Calculated properties

Q: What does PBEsol+DMFT give for neutral antisite Ta on the As sublattice (Ta_As) (next to 4 As, 4 Ta and 1 V) in TaVSi2As2 [#99] (24-atom cell)?
A: The largest lasting moment of a d shell in the paramagnet is 0.195 μB and the largest instantaneous moment of a d shell is 1.850 μB.

Task: estimate the PBEsol+DMFT result for the (0001) NiSn3 surface [#176] (4.0 Å film).
Answer: largest lasting moment of a d shell in the paramagnet 0.082 μB, largest instantaneous moment of a d shell 0.979 μB and mass enhancement of the quasiparticles 1.091

Q: What does PBEsol+DMFT give for YNi4Sb2 [#136]?
A: The largest lasting moment of a d shell in the paramagnet is 0.115 μB and the largest instantaneous moment of a d shell is 0.982 μB.

Task: estimate the PBEsol+DMFT result for a Rh-for-Nb substitution (Rh_Nb) in niobium(II) oxide [#221] (16.7% Rh).
Answer: largest lasting moment of a d shell in the paramagnet 0.084 μB and largest instantaneous moment of a d shell 1.554 μB